OH-terminated α-cristobalite SiO2(101) with 4.9 single Si-OH groups per nm², band of the antisymmetric deformation of CH3 bonded to Al (2 modes per cell) at the reacting site after the step O-SiMe3* + AlMe2(OiPr) → O-AlMe(OiPr)* + SiMe4 (earlier: SiMe3(NMe2) binds at O-H and loses NMe2 as HNMe2), 1.6 nm² per periodic cell; rev-vdW-DF2 (remark: not checked against measurements; the product may have lower forms); out-of-plane IR intensity per cell: 0.2 km/mol
zinc oxide, Os_Zn, charge +3, spin 1/2, about Cs symmetry, nucleus: O with 1 Os at 1.79 Å and 2 Zn at 2.16 Å, 1.79 Å from the atom with the most spin; r²SCAN on HSE06 geometries (remark: in a test radical the isotropic part was over 25% off the all-electron value); isotropic ¹⁷O hyperfine constant A_iso: -19.2 MHz; A_dip(¹⁷O) (A∥ = A_iso + 2A_dip): -23.1 MHz
aluminum nitride, Co_Al, overall spin moment 3 μB when the defect charge is -1, 2 μB when it is -2; r2SCAN (remark: such energies were too low in their lab check); vertical defect-to-conduction-band transition energy, initial charge -2: 0.87 eV; photon energy of vertical emission on hole capture at charge -2, if radiative: 4.04 eV
near-interfacial V_Si center in an Al2O3-on-Si(001) stack, 3.0 Å into the Si from interface 2, the lower (001) face of Si against Al2O3, at a site bonded to 4 Si; HSE06 (remark: one site in one model; this method missed its lab check); isotropic Si-29 hyperfine coupling constant of the atom with the largest spin density, charge state +1: -299.8 MHz
AlP (space group F-43m) doped with 3.8×10²⁰ cm⁻³ C occupying 1.56% of the P sublattice, neutral dopants in a periodic supercell, undoped r2SCAN lattice parameters, without SOC; r2SCAN (remark: not checked against measurements); folding-corrected band slope dE/dk at the Fermi surface relative to the undoped band's: 0.98; fraction of spectral weight remaining in the unfolded band at the Fermi surface (FS): 98 %; site-projected band weight on C (Fermi surface): 1.4 %; contribution of the replaced host atom to the band at the Fermi surface before doping: 1.3 %
interstitial Ag atom in organosilicate glass (SiCOH) with CH3:Si = 1:1, q = +1 e, averaged over the simulation cells; r2SCAN (remark: not checked against measurements; the glass is a bond-switching model; a lower path may be missing); overall barrier to travel 10 Å from the most stable position: 0.71 eV
hexagonal cadmium selenide (P63mc), wurtzite, uniaxial tension along [0001], all other stress components relaxed; RPBE; true stress at 13.8% elongation: 5.28 GPa; true stress at 15% elongation: 4.94 GPa
GaN:Mg,Mo (25 and 8.33 cat%, respectively), layered hexagonal structure with the layers fixed flat, fully relaxed, single Ga32Mg12Mo4N48 SQS; HSE06 on r²SCAN+rVV10 geometries (remark: not checked against measurements; an electronic state is unsure; a structure has almost no gap, so the k-mesh may be too coarse); relative energy (wurtzite phase = 0): 268.0 meV per formula unit